ordered Mg0.25Cd0.75S0.25Se0.75 [#160], +3.6% [1-100]/[11-20] shear strain | PBEsol | directionally averaged hole effective mass (harmonic mean): 0.267 m₀ | strain energy: 2.009 meV per atom | shear stress τ: 0.665 GPa
ordered Ta0.5Nb0.5SSe [#187] | PBEsol | electronic DOS in a window of about ±0.2 eV centered on the Fermi energy: 0.847 states/eV per atom
ordered SnGe0.5Si1.5N4 [#5], (001) in-plane biaxial strain of -0.8% | PBE | V/N: 12 Å^3/atom
TiMoN2 [#156] | SevenNet-l3i5 (machine-learned potential) | compression modulus: 260 GPa
ordered W0.5Mo0.5Te2 [#31], (001) in-plane biaxial strain of +1% | PBE+D3(BJ) (remark: doubtful: the cells may differ in a second way, such as a distortion that only some of them made, so their differences needn't come from the stated change) | c-axis lattice parameter: 13.26 angstrom | density: 8.842 g/cc | relative change in the (001) interplanar spacing: -0.962 %
ordered ZnS0.5Se0.5 [#160] | PET-OMat-S+D3(BJ) (machine-learned potential) | energy per atom referenced to the P3m1 structure: -2.97 meV per atom
Ga4SnO8 [#12] | MACE-MPA-0 (machine-learned potential) | Hill-averaged shear modulus G_H: 62.21 GPa | aggregate Young's modulus Y (VRH): 162.0 GPa | Poisson's ratio (Voigt–Reuss–Hill average): 0.302 | v_L (polycrystal): 6.272 km/s | polycrystalline shear wave velocity: 3.339 km/s | Debye temperature from elastic wave velocities: 484.7 K
Mg3CuO4 [#10] | PBE | mean Cu-site bond distance (CN = 6): 2.141 angstrom
GaAlO3 [Cm], +3% biaxial strain in the (100) plane, other dimensions held | PBEsol | average nearest-neighbor distance ⟨d_NN⟩: 1.856 angstrom | minimum distance from Ga to its nearest neighbors: 1.848 angstrom | first-shell Ga bond distance (max.): 2.116 angstrom
HfTa3C4 [#221] | MACE-MPA-0 (machine-learned potential) (remark: without LO-TO splitting) | highest-frequency Γ mode without LO–TO splitting: 624 cm⁻¹
YRu3Al2 [P6/mmm] | PBEsol | calculated band gap: 0.0 eV
SnWO5 [#31] | r2SCAN (remark: doubtful: it includes the strain energy of another functional's geometry) | enthalpy of formation: -2.0 eV/atom
PtTe [#166], under uniaxial strain of +1% in the [1-100] direction | LDA | electronic DOS in a window of about ±0.2 eV centered on the Fermi energy: 0.492 states/eV per atom | mean carrier speed at the Fermi energy: 7.813 10⁵ m/s | strain energy: 0.588 meV per atom | stress along the uniaxial loading direction (positive for tension): 0.812 GPa
ordered Zr0.25Hf0.75O2 [#10] | r2SCAN | enthalpy of formation: -3.7 eV/atom
Au4CoIn2Sn [#25], lattice parameters set to Au4AgIn2Sn values | PBE | magnetic moment: 0.3 μB per atom
cobalt ferrite (CoFe2O4) [#227], at 5 GPa | rigid-ion Morse (force field) | V/N: 10 Å^3/atom
Li2FeNiO4 [#119] | PBEsol | V/N: 8 Å^3/atom
CaMgNb2P4 [#123] | MACE-MPA-0 (machine-learned potential) | compression modulus: 90 GPa
ordered Sb2Se1.5Te1.5 [#31], +1% (010) biaxial strain, out-of-plane dimension fixed | HSE06@PBE | calculated minimum direct energy gap: 0.793 eV
ordered Ta0.2Nb0.8As [#12] | rSCAN | electronic DOS in a window of about ±0.2 eV centered on the Fermi energy: 0.556 states/eV per atom
KBiTi2O6 [Fm-3m], on the lattice of KBiZr2O6 | HSEsol | calculated band gap: 2.0 eV [experimental value: unstrained K0.5Bi0.5TiO3 (alloy, P4mm): optical gap = 3.01 eV (ceramic, direct, UV-visible)]
In2GeSiO7 [Cm], +1.2% biaxial strain in the (001) plane | SevenNet-0 (machine-learned potential) | strain energy: 1.859 meV per atom | half-trace of the in-plane stress tensor (compression negative): 1.917 GPa
NaSbSTe [#25] | r2SCAN (remark: doubtful: it includes the strain energy of another functional's geometry) | enthalpy of formation: -0.5 eV/atom
rock-salt MgS [Fm-3m], -1.5% uniaxial strain along [001] | r2SCAN | calculated band gap: 3.5 eV
NbCr3C4 [#47] | PET-OMat-S (machine-learned potential) | V/N: 9 Å^3/atom
FeCo2Pt [#47] | LDA | magnetic moment: 1.5 μB per atom
HfZrNb2O8 [Pm] | r2SCAN | electronic DOS in a window of about ±0.4 eV centered on the Fermi energy: 0.380 states/eV per atom
Co5Ag2Cu [#156], (0001) in-plane biaxial strain of -2.25% | LDA | electronic DOS in a window of about ±0.2 eV centered on the Fermi energy: 0.868 states/eV per atom | spin polarization near E_F: -58.85 % | maximum local spin moment: 1.608 μB
MgW [#65], (010) in-plane biaxial strain of -1% | PBEsol (remark: without LO-TO splitting) | highest-frequency Γ mode without LO–TO splitting: 306 cm⁻¹
ordered Mg0.75Zn0.25O [#10] | SevenNet-0 (machine-learned potential) | V/N: 10 Å^3/atom
C7Sn [#8] | LDA | V/N: 10 Å^3/atom
2H-tin disulfide | PBE+D3(BJ) | Hill-averaged shear modulus G_H: 23.55 GPa | aggregate Young's modulus Y (VRH): 58.14 GPa | energy per atom referenced to the Fd-3m structure: -5.20 meV per atom